Simulation summary

1. bare W(110) slab, surface W atom (bonded to 10 W, and to O of the adsorbate; 0.1 Å above the adsorbate-free surface's top heavy atom; one of 2 alike) beside reacted MoO2Cl2 (split into ClMoO2 (on W) and Cl (on W)), coverage 0.88 per nm²: r2SCAN on r2SCAN+rVV10 geometries (remark: other products may be lower) Bader charge on W in the ground state 0.49 e, Q_Bader of W (final state, incl. core-hole charge) -0.10 e, initial-state W 4f7/2 CLS range over like atoms (max − min) 0.21 eV